First-principles data

With PBEsol, we obtain for NiBaTe2O8 in R-3 (120-degree spiral spin configuration) a mean distance to the nearest neighbour of 1.964 Å.